First-principles data

According to PBEsol, TiTa3Al2C2 (P3m1) has a DOS within ~0.4 eV of E_F of 0.328 states/eV per atom.
According to PBE, TlBi2 (#191) (remark: doubtful) has a DOS within ~0.4 eV of E_F of 0.439 states/eV per atom.
At the PBEsol level, neutral V_Mg in Mg4TeSe3 (#215) (simulation box of 32 atoms) shows a M_tot per cell of 2.002 μ_B and a largest atomic spin magnetic moment of 0.306 μ_B.
At the PBEsol+D3(BJ) level, alpha-gallium nitride(10-10) surface (slab thickness = 11.0 Å) (remark: doubtful: it includes the strain energy of another functional's geometry) shows a surface energy of 2.3 J m⁻².
At the HSE06@PBE level, B1 lithium chloride shows a calculated VBM–CBM gap of 7.6 eV. Experiment gives LiCl (Fm-3m) a band gap of 9.4 eV (rock salt, mostly low-temperature values).
At the PET-OMat-S (machine-learned potential) level, RuFe2Ni (#123) shows a single-crystal elastic constant C44 of 90.10 GPa.
According to PBEsol, a neutral O interstitial in CdZn2S2Se (P3m1) (24-atom cell) has a max. displacement of host atoms of 0.615 Å.
According to PBE+D3, Ga2AlAs3(11-20) surface (#156) (slab thickness = 6.0 Å) has an E_vac − E_VBM of 5.1 eV.
According to PBEsol, Ag_Pt in IrPt (#166) (site fraction 1/16) has a DOS within ~0.4 eV of E_F of 1.265 states/eV per atom.
At the PBEsol level, the (101) surface of RbInTe2 (I4/mcm) (11.3 Å film) shows an electron affinity (EA) of 3.4 eV.
According to PBE+D3(BJ), a sheet of In2Sb2S3Te3 (Cm) (1 layer) has an energy of cleavage of 0.4 J m⁻².
At the WC level, the (11-20) surface of wurtzite InSb (P63mc) (11.4 Å film) shows an electron affinity (EA) of 3.8 eV. When InSb (F-43m) is measured, the electron affinity is 4.59 eV (300 K).
According to r2SCAN+D4, InGaAs2(11-20) surface (#156) (slab thickness = 6.3 Å) has an E_vac − E_VBM of 5.5 eV.
According to HSE06, neutral V_Lu (site 2 of 2) in Lu2TaNbO8 (#3) (simulation box of 24 atoms) has a calculated largest gap near E_F of 2.356 eV, a calculated HOMO-LUMO gap of 1.665 eV, a M_tot per cell of 3 μ_B and a largest atomic spin magnetic moment of 0.471 μ_B.
According to r2SCAN, Mg_Zn (site 1 of 3) in CdZn3O4 (#6) (site fraction 1/12) has a substitutional energy of -2.5 eV.
At the PBEsol level, a nanosheet of NbSe2Br2 (#2) (layer count 2) shows an E_vac − E_VBM of 5.2 eV.